Computed values

A surface Hf atom (bonded to 4 O, and to Cl of the adsorbate; 0.8 Å below the adsorbate-free surface's top heavy atom) beside reacted HCl (split into Cl (on Hf) and H (on O)) on clean monoclinic HfO2(001) surface (coverage 0.95 × 10¹⁴ cm⁻²) was studied in r²SCAN ΔSCF on r²SCAN+rVV10 geometries (remark: its lab check passed, but had no case like this; the surface is metastable, as it has a lower form; its calibration, in a metal, may not carry over; other products may be lower; less sure for a transition metal in a compound), where its Hf 4f7/2 core ionization energy (relative to the vacuum level of the surface with no adsorbate, calibrated using one experimental peak) equals 22.08 eV.